DFT results

crystal; symmetry; system; functional; result; experimental value
TaAs; I4_1md; -; DFT (PBEsol); "unit-cell parameter a 3.433 Å; cell length c 11.61 Å; density ρ 12.42 g/cm3; average nearest-neighbor distance 2.597 Å; shortest Ta–X distance (X any atom) 2.597 Å"; a = 3.437, c = 11.656 Å (NbAs type)
PbSbAsO6; P312; (0001) plane strained biaxially by +2%; WC; average volume per atom 14.2 A^3/atom; -